Sc3CoZn in Fmmm, orthorhombic by DFT (r2SCAN) → enthalpy of formation -0.23 eV atom⁻¹
CaSnS3 in R-3 by r2SCAN shifted to the HSE06 gap → long-wavelength refractive index 2.45, electronic dielectric constant 5.99, n(589 nm) 2.63, long-wavelength birefringence 0.059, birefringence at a wavelength of 589 nm 0.077, Abbe number Vd 8.8